Formula, Case, Theory, Remark, Result
bare TiN (100) substrate, "surface Ti atom (bonded to 5 N, and to Cl of the adsorbate; 0.1 Å above the adsorbate-free surface's top heavy atom) beside reacted HCl (split into Cl (on Ti) and H (on Ti)), coverage 0.86 per nm²", RPBE ΔSCF on r²SCAN+rVV10 geometries, "its lab check passed, but had no case like this; its calibration, in a metal, may not carry over; other products may be lower", "core-level Ti 2p3/2 binding energy (from the Fermi level, calibrated to one measured line) 455.25 eV"
clean C54-TiSi2(001), "surface Ti atom (bonded to H and 8 Si, and to C and Pt of the adsorbate; level with the adsorbate-free surface's top heavy atom) beside reacted Pt(MeCp)Me3 (split into C3H9Pt (on Si and Ti) and C6H7 (on Ti)), coverage 0.64 per nm²", r²SCAN ΔSCF on r²SCAN+rVV10 geometries, "its lab check passed, but had no case like this; the thin slab distorts; the surface is metastable, as it has a lower form; its calibration, in a metal, may not carry over; other products may be lower", "core-level Ti 2p3/2 binding energy (from the Fermi level, calibrated to one measured line) 453.95 eV"
(010)-oriented monoclinic HfO2 between two (001)-oriented TiN electrodes with O added at an areal density of 3.7 nm⁻², Ti atom (bonded to 6 N at 1.87 to 2.42 Å and 1 O at 2.10 Å; bonded to the added N; 0.3 Å outside the electrode's outer plane) at interstitial N (1.7 Å into the monoclinic HfO2(010) from the electrode's outer plane) in a stack, LAK ΔSCF on r²SCAN geometries, atoms' shifts narrowly missed their lab check; one small model of the interface; includes a wider rearrangement of the stack, "core-level Ti 2p3/2 binding energy (from the Fermi level, calibrated to one measured line) 455.78 eV; core-level Ti 2p binding-energy shift (relative to the mean line inside the electrode without the defect) 0.94 eV"